Calculated properties

La6CoIrSn2 (C2/m) by r2SCAN => net moment 0.00 μB per atom
TiRuAs (Pnma, #62) by r2SCAN => interband ε2 (0.5 eV) 26, interband ε2 (0.75 eV) 20, interband ε2 (1 eV) 35, interband ε2 (1.25 eV) 33, interband ε2 (1.5 eV) 33, interband ε2 (2 eV) 25
Ni3In2S2 (R-3m, #166) by r2SCAN => elastic constant (C11) 141 GPa, elastic constant (C12) 64.9 GPa, elastic constant (C13) 54.6 GPa, elastic constant (C33) 150 GPa, elastic constant (C44) 44.0 GPa, elastic constant (C14) -12.2 GPa
C6H8BrNO (P21/c, #14) by r2SCAN+rVV10 => mean Bader charge (C) 0.12 e, mean Bader charge (H) 0.30 e, mean Bader charge (O) -1.22 e, mean Bader charge (N) -1.19 e, mean Bader charge (Br) -0.73 e
K3Bi3TiS8 (R-3m) by r2SCAN+rVV10 => distance to the next valence band 0.02 eV
Cs2CeSnSe4 (P2/m, #10) by r2SCAN+rVV10 => electron density of states mass 20 m_e, effective density of conduction states at 300 K 2.3e+21 per cm³, distance to the next conduction band 0.00 eV, hole mass 1.1 m_e, hole density of states mass 2.1 m_e, effective density of valence states at 300 K 7.5e+19 per cm³
NaCuHfTe2S (Cmcm, #63) by r2SCAN => energy above hull 57 meV/atom, cohesive energy 4.12 eV/atom, density 6.31 g/cm³, formation energy with spin-orbit coupling -0.977 eV/atom
K4CePu3O12 (P-1, #2) by r2SCAN shifted to the HSE06 gap => refractive index at 589 nm (at 49° from c) 2.24, refractive index at 589 nm (at 47° from b) 2.28, refractive index at 589 nm (at 53° from a) 2.43